Computed values

vdW-DF3-opt1 gives a La dopant on an Y site (3-fold site) in rhombohedral Y2PTe (R3m) (substitution level 1/14) (remark: doubtful: it includes the strain energy of another functional's geometry) a substitution energy of 0.22 eV.
r2SCAN gives a Zr dopant on a Ta site (site 2 of 3) in trigonal Ta3Nb3W2C4 (P3m1) (substitution level 1/12) a substitution energy of -0.01 eV.
r2SCAN gives a Te dopant on a Nb site in monoclinic Ba2LaNbO6 (C2/m) (substitution level 1/4) a substitution energy of 7.26 eV.
PBEsol predicts that a Pb dopant on an Ag site in monoclinic Mg2AgInSe4 (Cm) (substitution level 1/4) has a substitution energy of 0.59 eV.
rev-vdW-DF2 gives a Cl dopant on a Se site (site 7 of 8) in trigonal HfZr2TiSe8 (P3m1) (substitution level 1/32) (remark: doubtful: it includes the strain energy of another functional's geometry) a substitution energy of -0.58 eV.
r2SCAN-L predicts that a P dopant on a Se site in tetragonal BeSe (beryllium selenide) (P4/nmm) (substitution level 1/16) (remark: doubtful: it includes the strain energy of another functional's geometry) has a substitution energy of 2.36 eV.
PBEsol gives a Pt dopant on a Cu site in NiAs-type SnCu (substitution level 1/16) a substitution energy of -1.11 eV.
PBEsol predicts that a Bi dopant on a Se site in cubic PbSe2 (lead diselenide) (Pa-3) (substitution level 1/16) has a substitution energy of 0.76 eV.
SevenNet-0 (machine-learned potential) predicts that W substituting for Cr in CrMnRh4Al2 (P4/mmm) (1 in 4) has a substitution energy of 0.15 eV.
LDA gives a Cd dopant on an Al site (site 1 of 3) in monoclinic Al3B3P4As2 (Cm) (substitution level 1/6) (remark: doubtful: it includes the strain energy of another functional's geometry) a substitution energy of 1.48 eV.
r2SCAN gives Ru substituting for Ir (4-fold site) in Y2Ir3PdGa4 (C222) (1 in 9) a substitution energy of 0.68 eV.
HSE06 gives Hf substituting for W (site 1 of 2) in TiTaW2Co12 (Amm2) (1 in 4) a substitution energy of -1.39 eV.
r2SCAN predicts that a Br dopant on a B site in FeB-type titanium monoboride (substitution level 1/16) has a substitution energy of 3.72 eV.
PBEsol predicts that F substituting for O (site 4 of 6) in AlNbO4 (P2) (1 in 24) has a substitution energy of 0.99 eV.
MACE-MPA-0 (machine-learned potential) predicts that a Sc dopant on a Nb site in tetragonal CaNb2Ir2 (I4/mmm) (substitution level 1/10) has a substitution energy of -0.80 eV.
PBEsol predicts that an Y dopant on a Pt site in LT-TiPtGe (substitution level 1/8) has a substitution energy of 6.23 eV.